crystal	space group	system	theory	result
SrSnO2	No. 29	-	r²SCAN	net magnetic moment μ 0.00 Bohr magnetons per atom
Mg4V7Tc5O24	No. 146	(0001)-oriented surface	r²SCAN	specific surface energy 1.44 J/m^2
LiLa4MoRe2O12	No. 2	-	HSE	calculated Eg^dir 2.46 eV; D_calc 7.96 g/cm³; energy relative to the most stable decomposition products 99 meV atom⁻¹
Ti2VCN2	No. 139	NSP calculation	r²SCAN	elastic shear modulus 207 GPa; elastic modulus 504 GPa
RePdP2	No. 11	-	r2SCAN+rVV10	atomic volume 14.7 Å³/atom
MnCo2Sn3	No. 65	-	r²SCAN	maximum on-site magnetic moment 3.32 Bohr magnetons; μ_0M_s 0.00 T; Fermi-level spin polarization magnitude 0.00 %; energy advantage of parallel spin alignment over the best alternative arrangement -10 meV per magnetic atom
Nb10V14GaSn7H2	No. 47	-	r²SCAN	D_calc 7.68 g/cm³; energy relative to the most stable decomposition products 51 meV atom⁻¹; electronic density of states at the Fermi level N(EF) 0.73 per eV per atom
Ti5SiSb2	Pnma	-	r²SCAN	D_calc 5.99 g/cm³; energy relative to the most stable decomposition products 57 meV atom⁻¹; E_coh per atom 4.79 eV atom⁻¹; electronic density of states at the Fermi level N(EF) 0.54 per eV per atom
MnScN2	No. 141	-	HSE	maximum on-site magnetic moment 3.34 Bohr magnetons; μ_0M_s 0.00 T; energy advantage of parallel spin alignment over the best alternative arrangement -87 meV per magnetic atom
full-Heusler Co2VSi	-	(331)-oriented surface	r²SCAN	work function Φ 4.59 eV
TlAg2AsS4	No. 121	-	HSE	calculated Eg^dir 2.28 eV
Cu2O(O2)	P2/c	-	r2SCAN+U	elastic shear modulus 50 GPa; elastic modulus 131 GPa